{"compound": "Cd5ZnS6", "space_group": "Pm, No. 6", "system": "neutral point defect v_Cd (site 5 of 5), simulation box of 24 atoms", "method": "Hartree-Fock", "net spin moment of the cell [μB]": 2, "largest spin moment on one atom [μB]": 0.459}